With r²SCAN, we obtain for tetragonal Sc(BF4)F2 in I-4 a calculated VBM–CBM gap of 6.20 eV.
Calculations on cubic K2BiFeO6 in Fm-3m with r²SCAN yield a maximum on-site magnetic moment of 2.63 μ_B, a saturation magnetization of 0.37 T, a magnitude of the spin polarization at the Fermi level of 68 % and an energy advantage of parallel spin alignment over the best alternative arrangement of 6.9 meV per magnetic atom.
With r²SCAN+rVV10, we obtain for TiNbCl8 in C2 a mean atomic volume of 24.2 Å³ per atom.
With r²SCAN+rVV10, we obtain for calomel (HgCl) a density ρ of 7.32 g cm⁻³, a ΔE vs. competing phases of -86 meV/atom and a cohesive energy (E_coh) of 1.77 eV atom⁻¹. Measurements on it find a density of 7.15 g/cm³ (tetragonal, 293 K) and a cohesive energy of 631.21 kJ/mol for Hg2Cl2 (298 K).